Calculated properties

r²SCAN+rVV10 run on Y2MgNSe2F [P21/m] finished: atomic volume = 19.0 Å³/atom